DFT results

formula	case	functional	remark	q_Bader(O) in the ground state [e]	screening charge (electrons gained) on the core-hole atom in bands within roughly 1 eV of E_F
W(001)/Hf0.5Zr0.5O2/W(001) heterostructure with Hf0.5Zr0.5O2 in the orthorhombic phase	O atom (bonded to 1 W at 1.96 Å and 2 Zr at 2.07 to 2.14 Å; 1.9 Å into the orthorhombic Hf0.5Zr0.5O2 from the electrode's outer plane that the polarization points away from) in a stack	r²SCAN	one small model of the interface	-1.30	-0.02